r2SCAN-D4//ωB97X-D3(BJ) run on gas-phase dissociative electron attachment e⁻ + SiCl3(StBu) → SiCl2(StBu)⁻ + Cl (remark: not checked against measurements) finished: thermochemical threshold energy at 0 K = 2.12 eV
RPBE//r2SCAN+rVV10 run on 0.50 ML O/W(110) in the (2×1) phase (3-fold hollow sites), reaction aniline → C6H6N* + H* (by C-H scission, on the surface's metal atoms), slab cell with a surface area of 1.13 nm² (remark: r2SCAN+rVV10 missed its lab check on barriers) finished: activation barrier (from the adsorbed state) = 1.12 eV, transition-state energy (relative to the separated reactants) = 1.18 eV
r2SCAN run on non-crystalline In–Ga–Zn oxide with [In]:[Ga]:[Zn] = 1:4:1, O atom (bonded to 2 Ga and 1 Zn; 2.80 Å from the defect) at interstitial H (charge -1; as a hydroxyl; nearest metals Ga at 2.4 Å, Zn at 2.5 Å, Zn at 2.5 Å, Ga at 2.8 Å and In at 3.0 Å) (remark: not checked against measurements; a learned potential made the glass; it may ionize in a larger cell; metals trap two of the electrons, and in HSE06 such forms are almost never as stable as charge +1; without the cell's charged background, about 0.2 eV higher per unit of positive charge; with the core hole its sign may differ) finished: initial-state O 1s binding-energy shift (relative to its element's mean in the defect-free film) = -0.02 eV, initial-state O 1s binding-energy shift (relative to the same atom without the defect) = 0.01 eV
rev-vdW-DF2 run on acac* → CH3C(O)CHC(CH2)O* + H* on the Ru(10-15) surface, acac: acetylacetonate (remark: this method missed its lab check) finished: activation barrier from the adsorbed reactant = 0.48 eV
r2SCAN+rVV10 run on one Cu atom on a free-standing pristine SnS2 monolayer with the octahedral 1T structure, at the saddle point for penetration through the sheet finished: distance from the sheet's mid-plane = 0.00 Å, Bader charge of Cu = 0.29 e, shortest Cu-S distance = 2.15 Å, shortest Cu-Sn distance = 2.39 Å, deformation energy of the sheet = 2.31 eV
r2SCAN+rVV10 run on SiH4/Si(111):F, with each top-layer Si bonded to a single F, coverage 0.87 × 10¹⁴ cm⁻², molecular state (remark: an idealized termination) finished: net Bader charge on the adsorbate = 0.02 e, vacuum level shift on adsorption = -0.02 eV
PBEsol run on polar orthorhombic (Pca21) Hf0.5Zr0.5O2 with Cr on 6.25% of the cation sites and compensating vacancies on 1.56% of the O sites, stress-free, one quasi-random Hf15Zr15Cr2O63 cell, single domain, axis 1 the long one and 3 along the polarization as counted from fluorite (remark: not checked against measurements) finished: elastic constant C11 = 343 GPa, elastic constant C22 = 372 GPa, elastic constant C33 = 354 GPa, elastic constant C23 = 125 GPa, elastic constant C13 = 107 GPa, elastic constant C12 = 141 GPa
PBEsol on rescaled r2SCAN geometries run on RuAl (#221), unsupported (111) film with a thickness of 0.78 nm, made, 9-atomic-layer slab, Al termination on both surfaces, ordered Cl overlayer adsorbed on the upper one at a coverage of 6.5 atoms/nm², 300 K, current ∥ [1-21] (remark: not checked against measurements) finished: ballistic conductance per width (Fermi level shifted by -0.2 eV) = 6.05 G₀/nm, ballistic conductance per width (Fermi level shifted by -0.1 eV) = 5.34 G₀/nm, ballistic conductance per width (Fermi level shifted by +0.1 eV) = 5.93 G₀/nm, ballistic conductance per width (Fermi level shifted by +0.2 eV) = 6.17 G₀/nm
HSE06-D3(BJ)//r2SCAN+rVV10 run on hydroxylated tetragonal SrTiO3(001), SrO-ended, with 3.3 OH that bridge two Sr and 3.3 lattice OH per nm², etch step *Sr + *OH + HI(g) → *Sr-I + H2O(g) (HI turning OH into H2O, with its I going to Sr), A = 1.21 nm² per surface cell (remark: not checked against measurements; the surface is metastable, as it has a lower form) finished: reaction energy (from the separated reactants to the separated products) = -1.58 eV
scalar-relativistic LDA run on single gas-phase pair of neutral Cs and Au atoms, lowest electronic state found, unrestricted calculation (remark: unlike r2SCAN's) finished: net number of unpaired spins (0.5 Å apart) = 0.00
B3LYP-D4/C-PCM with no outer waters run on [Fe(C6H4O2)(H2O)4] dissolved in water, octahedral, quintet, ligand bound by 2 phenolic O; ligand, in any protonation state: catecholate finished: highest harmonic wavenumber = 3835 cm-1
transition-state theory on optB88-vdW//r2SCAN+rVV10 run on amorphous Al2O3 film surface with an areal OH density of 7.2/nm², reaction O-H* + MoO2Cl2 → O-MoO2Cl* + HCl at a full inhibitor layer of ethanethiol (bound by EtSH + OH* → C2H5S* + H2O; 4.5 per nm²), supercell area 1.11 nm², p_gas = 10 Pa (remark: not checked against measurements; an unconfirmed saddle; one patch of a glass that a learned potential made; the slab has a lower form; with estimated vibrations) finished: log10 of the rate constant of the reaction from the adsorbed state in s⁻¹ (400 °C) = 2.1
r2SCAN on r2SCAN+rVV10 geometries run on amorphous Si2N2O, reaction Si-O + H2 → Si-H + H-O of one molecule with one Si-O bond, at one 1.64 Å bond picked for a low transition state, with the attacked Si bonded to 1 O and 3 N, and the leaving O to 2 Si at an angle of 115° to the bond (remark: not checked against measurements; a learned potential made the glass) finished: energy of the molecule beside the bond before it reacts (relative to the free gas and the empty glass) = 0.12 eV
r2SCAN+rVV10 run on amorphous HfO2 with 6.7 OH per nm², reaction C4H12NOSi* + H* → C4H13NOSi at a full inhibitor layer of bis(dimethylamino)dimethylsilane (bound by SiMe2(NMe2)2 + H* → SiC4H12N* + C2H7N; 1.7 per nm²), 1.19 nm² cell (remark: one patch of a glass that a learned potential made) finished: Bader charge of the reacting Hf atom at the transition state = 2.70 e, Bader charge of the reacting H atom at the transition state = 0.64 e
r2SCAN ΔSCF on r2SCAN+rVV10 geometries run on bare (111)-oriented rhodium surface, N atom (bonded to N, and to 2 Rh of the surface) of intact adsorbed N2O, coverage 1.01 × 10¹⁴ cm⁻² (remark: not checked against measurements; at best metastable, as a reacted form is lower) finished: core-level N 1s binding-energy shift (relative to N bonded to N in gaseous N2O, after adding the adsorbate-free surface's work function) = -5.98 eV, initial-state part of the N 1s shift (relative to N bonded to N in gaseous N2O, after adding the adsorbate-free surface's work function) = -0.36 eV, final-state (screening) part of the N 1s shift (relative to N bonded to N in gaseous N2O, after adding the adsorbate-free surface's work function) = -5.62 eV
r2SCAN on r2SCAN+rVV10 geometries run on a free-standing (100) film of 6 cation layers cut from polar orthorhombic (Pca21) Hf0.5Zr0.5O2, polar axis c, Hf and Zr in alternate planes, 1×2 cell, bare, doped with 1 Sr for Hf and 1 O vacancy per 51 Å² cell, dopants in the middle layers (remark: not checked against measurements) finished: solution energy (taking up rock-salt SrO and giving off monoclinic HfO2) = 1.255 eV per Sr
r2SCAN+rVV10 run on monoclinic (P21/c) Hf0.5Zr0.5O2 with La on 12.5% and Ce on 6.25% of cation sites and compensating vacancies on 3.12% of O sites, fully relaxed Hf13Zr13La4Ce2O62 supercell, one special quasi-random structure (remark: not checked against measurements) finished: mean optical permittivity = 4.78
HSE06 on r2SCAN geometries run on amorphous Ga2O3, O atom (bonded to 3 Ga; 2.65 Å from the defect) (the 2nd highest in coupling of 3 such) at an O vacancy holding two H (charge +2; as one H on metal and a hydroxyl; the missing O was bonded to 3 Ga; nearest metals Ga at 1.8 Å, Ga at 1.9 Å, Ga at 2.4 Å, Ga at 3.1 Å and Ga at 3.5 Å) (remark: such values missed their lab check; a learned potential made the glass) finished: quadrupole coupling C_Q of ¹⁷O = 4.80 MHz
r2SCAN run on Mg atom at a Σ9 [1-10] asymmetric tilt boundary with (111)/(-1-15) boundary planes in fcc Cu, solute at its minimum-energy site, area per solute 1.00 nm² finished: shortest Mg-Cu distance from the solute = 2.57 Å, Bader charge of the Mg solute = 1.59 e, Voronoi volume of the Mg solute = 13.5 Å³
B3LYP-D4/C-PCM run on the first intermediate in the aqueous cleavage of the Si-N bond of SiH(NH2)2-NHSiH3 (a cluster model of hydrogen-rich nitride or polysilazane) by acid hydrolysis with H3O⁺, 3 further explicit waters, etchant at 1 mol/L, associative path; at this point: adduct finished: Si-N distance (bond to the leaving group) = 1.728 Å, Si-O distance (new bond) = 1.896 Å, angle between the new bond and the bond to the leaving group = 90 degrees
r2SCAN run on non-crystalline In–Ga–Zn oxide with [In]:[Ga]:[Zn] = 4:1:1, In atom (bonded to 6 O; to 5 O without the defect; 2.76 Å from the defect) at interstitial H (charge +1; as a hydroxyl; nearest metals Zn at 2.2 Å, Zn at 2.3 Å, In at 2.7 Å, In at 2.7 Å and In at 2.8 Å) (remark: not checked against measurements; a learned potential made the glass; includes a lasting rearrangement of the glass; without the cell's charged background, about 0.2 eV higher per unit of positive charge; with the core hole its sign may differ) finished: initial-state In 1s binding-energy shift (relative to its element's mean in the defect-free film) = 0.29 eV, initial-state In 1s binding-energy shift (relative to the same atom without the defect) = 0.09 eV
r2SCAN run on GaN, V_{N}–Mg_{Ga} pair, most favourable atomic arrangement for each defect charge (remark: not checked against measurements) finished: lowest principal value of the elastic dipole (positive if it expands the crystal) (charge +2, Fermi level at the valence band top) = 10.0 eV, middle principal value of the elastic dipole (positive if it expands the crystal) (charge +2, Fermi level at the valence band top) = 16.6 eV, highest principal value of the elastic dipole (positive if it expands the crystal) (charge +2, Fermi level at the valence band top) = 18.7 eV
r2SCAN ΔSCF on r2SCAN+rVV10 geometries run on bare (110)-oriented molybdenum surface, C atom (in C12H11Mo; bonded to 2 C, and to 3 Mo of the surface) of reacted Mo(C6H6)2 (split into C12H11Mo (on Mo) and H (on Mo)), coverage 0.89 × 10¹⁴ cm⁻² (remark: its lab check passed, but had no case like this; other products may be lower) finished: core-level C 1s binding energy (from the Fermi level, calibrated to one measured line) = 283.53 eV
PBE0-D3(BJ)/SMD//B3LYP-D4 run on reaction in which HO2⁻ in water oxidizes the silicon–silicon bond of the Si model cluster SiH(SiH3)(OH)-SiH3, explicit solvation by 3 extra waters, 1 molar etchant, oxidation in more than one elementary step (remark: this method missed its lab check) finished: Gibbs energy of the reactant complex relative to the separated reactants (25 °C) = -18.1 kJ/mol, Gibbs energy of the first transition state relative to the separated reactants (Si-O forms, 25 °C) = 20.3 kJ/mol, Gibbs energy of the intermediate relative to the separated reactants (adduct, 25 °C) = 5.6 kJ/mol, Gibbs energy of the second transition state relative to the separated reactants (Si-O forms, Si-Si breaks, O-O breaks and H transfer, 25 °C) = 8.4 kJ/mol, Gibbs energy of the product complex relative to the separated reactants (25 °C) = -520.2 kJ/mol